Computed values

triclinic NH<sub>4</sub>Fe(SO<sub>4</sub>)<sub>2</sub>·2H<sub>2</sub>O (P1) was studied in r2SCAN+U+rVV10, where its energy above the hull (EAH) equals 8 meV/atom and its volumetric mass density equals 2.43 g/cc.